rev-vdW-DF2 run on AlH2(acac) adsorbed on the Mo(110) surface, acac: acetylacetonate (remark: some starts fell apart, so it may be short-lived) finished: nearest surface Mo distance from adsorbate Al = 2.67 angstrom, nearest surface Mo distance from adsorbate C = 2.22 angstrom, nearest surface Mo distance from adsorbate O = 2.11 angstrom, nearest surface Mo distance from adsorbate H = 1.84 angstrom, max. C-C bond length (adsorbate) = 1.51 angstrom, intra-adsorbate Al–O bond length = 1.92 angstrom
rev-vdW-DF2 run on the reaction MeCpH* → (MeCp)* + H* on Ir(211), MeCpH: 1-methylcyclopentadiene finished: r(C···H) of the scissile bond in the transition structure = 1.46 angstrom, imaginary frequency of the transition state (magnitude, rigid slab) = 674 1/cm, net Bader charge on the adsorbate in the activated complex = -0.05 e, ZPE correction to the forward barrier = -0.14 eV
r2SCAN+rVV10 run on amorphous SiO2 with 4.1 OH/nm², reaction O-H* + RuO4 → O-RuO3(OH)* at a full inhibitor layer of trimethoxy(phenyl)silane (bound by SiPh(OMe)3 + H* → SiC8H11O2* + CH4O; 2.1 per nm²), 1.45 nm² cell (remark: one patch of a glass that a learned potential made; the slab has a lower form) finished: Bader charge of the reacting Ru atom at the transition state = 2.45 e
r2SCAN+rVV10 run on organosilicate glass (SiCOH) with two methyl groups to three Si (modelled as Si27C18O45H54), one triplet O2 molecule, at one cell's bottleneck, centred 1.84 Å from the nearest atom of the undisturbed glass, closest contact O to H 2.23 Å, at the transition state (remark: the glass is a bond-switching model; the search can miss sites where the gas takes an electron or reacts) finished: overall charge on the molecule by Bader partitioning = -0.03 e, on-molecule spin as a fraction of the free-molecule spin (S/S_free) = 0.99, length of the intramolecular bond (r_intra) = 1.224 angstrom, greatest distance moved by any atom of the glass = 0.53 angstrom, glass strain energy = 0.22 eV
r2SCAN run on TaP in I4_1md, freestanding [100]-oriented nanowire, 0.6 nm in diameter,, 6 atoms per repeat, as Ta3P3 finished: fractional coordination loss 1 − ⟨Z⟩/Z_bulk of the ideal cut (neighbors within 3.03 Å) = 33 %, ratio of undercoordinated to total atoms N_uc/N_tot for the ideal bulk truncation = 100 %
r2SCAN run on Si, Al at a substitutional site next to the O interstitial (Al_Si–O_i), charge +1, C2v symmetry, local vibrational mode: the highest of 3, shared by the defect's O and Al finished: mode kinetic energy fraction on the defect O = 0.64, mode kinetic energy fraction on the defect Al = 0.33, angle between ⟨100⟩ and the displacement of the defect O atom = 1 degrees
r2SCAN run on the hcp Re(0001) / fcc Ir(111) junction, listed from the bottom up, strained by up to 0.7%, close-packed rows parallel (remark: an idealized interface) finished: Q_Bader/A of the lower Re = 4.0 e/nm², Q_Bader/A of the upper Ir = -4.0 e/nm²
ωB97X-D3(BJ) run on gaseous Nb(OEt)5⁻, doublet, anion of: pentaethoxoniobium finished: min. Nb-O distance (centre to ligand) = 1.944 angstrom, longest Nb(center)–O(ligand) distance = 2.044 angstrom, O-Nb-O bond angle (min.) = 87 degrees, largest oxygen–niobium–oxygen bond angle = 172 degrees
r2SCAN+rVV10 run on bare wurtzite ZnO(10-10), surface Zn atom (bonded to 4 O; 0.8 Å below the surface's top heavy atom; one of 8 alike) finished: d_min(Zn–O) = 1.91 angstrom, maximum bond distance r_max(Zn–O) = 2.05 angstrom
HSE06 (partly with r2SCAN force constants) + T-matrix and Boltzmann transport run on alpha-Ga2O3 in R-3c, As dopant on an O site (As_O), charge -1, no free-carrier scattering, averaged over directions (remark: the same calculation in r2SCAN missed its lab check on dopants that give free carriers; the defect's scattering is probably a little low) finished: n_defect for a 10% reduction in κ_L at 300 K = 1.9e+19 cm^-3, n_defect for a 50% reduction in κ_L at 300 K = 3.5e+20 cm^-3
HSE06 run on 4H-SiC, Cr dopant on a Si site (Cr_Si), 4H polytype, charge +1, spin 1/2, on the hexagonal site of Si, about C1 symmetry, nucleus: Cr with 4 C at 1.89 to 1.90 Å, part of the defect and with the most spin (remark: transition-metal guests' couplings missed their lab check; the orbital term is left out, and may be large) finished: ⁵³Cr isotropic hyperfine parameter a = 15.9 MHz, b(⁵³Cr) (hyperfine convention A∥ = a_iso + 2b) = 21.7 MHz
rev-vdW-DF2 run on CN-covered Al/Ni-terminated NiAl(110), 0.94 nm² cell (remark: may be far too high, as forms that rebuild the surface were set aside) finished: φ (coverage 12.8 nm⁻²) = 8.26 eV, Δq_Bader per adsorbate (mean, negative for electron gain) at 12.8 nm⁻² = -0.84 e